Task: estimate the r²SCAN on HSE06 geometries result for C on N's site next to Zr on Al's site in wurtzite AlN in P63mc (charge +1, spin 1/2, about C3v symmetry, nucleus: Al with 4 N at 1.89 to 1.90 Å, 2.87 Å from the atom with the most spin) (remark: the isotropic part lacks core polarization).
Answer: a<sub>iso</sub>(²⁷Al) 6.75 MHz and ²⁷Al anisotropic hyperfine constant b (A∥ = a + 2b) 0.30 MHz

Task: estimate the PBEsol on HSE06 geometries result for Al at the Zr position neighboring La at the Hf position in hafnium zirconate in #7 (polar orthorhombic phase, Hf and Zr in alternate (001) planes, charge -1, spin 1/2, about C1 symmetry, nucleus: Al with 5 O at 1.84 to 1.99 Å, part of the defect, 1.88 Å from the atom with the most spin) (remark: this charge is never the stable one; the isotropic part lacks core polarization).
Answer: a<sub>iso</sub>(²⁷Al) -8.92 MHz and ²⁷Al anisotropic hyperfine constant b (A∥ = a + 2b) 0.98 MHz

Q: What does r²SCAN on HSE06 geometries give for Nb at the Al position in alpha-aluminum(III) oxide in #167 (charge 0, spin 1, about C3 symmetry, nucleus: Al with 6 O at 1.84 to 2.00 Å, 3.49 Å from the atom with the most spin, mean of 3 alike) (remark: the isotropic part lacks core polarization)?
A: The a<sub>iso</sub>(²⁷Al) is 8.18 MHz and the ²⁷Al anisotropic hyperfine constant b (A∥ = a + 2b) is 0.76 MHz.

Q: What does DD-PBE0 on HSE06 geometries give for Al at the Si position neighboring a Si-on-N antisite defect in beta-trisilicon tetranitride (charge +1, spin 1/2, on the N site with 3 Si at a mean 1.73 Å, about C1 symmetry, nucleus: Al with 3 N at 1.77 to 1.79 Å and 1 Si at 2.49 Å, part of the defect, 2.49 Å from the atom with the most spin) (remark: this charge is never the stable one; the isotropic part lacks core polarization)?
A: The a<sub>iso</sub>(²⁷Al) is -7.52 MHz and the ²⁷Al anisotropic hyperfine constant b (A∥ = a + 2b) is 9.16 MHz.